Simulation summary

Mn4CuGaC2 in P-6m2
functional: BEEF-vdW
volume: 11.2 A^3/atom

monoclinic Co<sub>3</sub>Ni<sub>4</sub> in C2/m
functional: mBEEF
average DOS within approximately ±0.2 eV of the Fermi level: 0.747 states/eV per atom
spin polarisation of the electronic states near the Fermi level: -61.73 %
maximum local spin moment: 1.965 μB

tetragonal ZrIr<sub>6</sub>Al in P4/mmm, uniaxial strain ∥ [001]: +1%
functional: PBEsol
volume: 14.6 A^3/atom

tetragonal Cs<sub>3</sub>Au<sub>2</sub>Cl<sub>3</sub>IBr in I-4m2
functional: PET-MAD-S 1.6 (machine-learned potential)
volume: 39.2 A^3/atom

C₆H₁₄AuN₄O₁₂ in P1̄
functional: r2SCAN+D3(BJ)
theoretical VBM–CBM gap: 0.00 eV

CePd₂Zn₃ in No. 191
functional: PBEsol
net magnetic moment μ: 0.16 μB/atom

cubic V<sub>2</sub>Pt<sub>6</sub>B in Fm-3m
functional: OFR2
net magnetic moment μ: 0.55 μB/atom

tetragonal Sr<sub>4</sub>CaO<sub>5</sub> in I4/m
functional: MACE-MPA-0 (machine-learned potential)
volume: 16.9 A^3/atom

BaPbHgO2Cl2 in Cm, on the lattice of BaPbHgO2Br2
functional: DD-r2SCANH
theoretical VBM–CBM gap: 5.11 eV

hexagonal YNi<sub>3</sub>B<sub>2</sub> in P6/mmm
functional: r2SCAN
B<sub>0</sub>: 200 GPa

monoclinic Mn<sub>3</sub>Pt<sub>7</sub> in C2/m, uniaxial strain ∥ [010]: -2%
functional: PET-OMat-S (machine-learned potential)
volume: 15.0 A^3/atom

hexagonal HfNi<sub>6</sub>Ge<sub>6</sub> in P6/mmm
functional: PBEsol
theoretical VBM–CBM gap: 0.00 eV